Q: What does r2SCAN give for ScTiB₄ (space group Immm, no. 71)?
A: The principal EFG component Vzz at the Sc site is 1.28 ×10²¹ V/m², the EFG asymmetry parameter η at the Sc site is 0.25, the unsigned quadrupole coupling constant (QCC) of Sc is 6.81 MHz, the highest pure quadrupole resonance frequency of scandium is 1.45 MHz, the principal EFG component Vzz at the Ti site is 2.51 ×10²¹ V/m² and the EFG asymmetry parameter η at the Ti site is 0.17.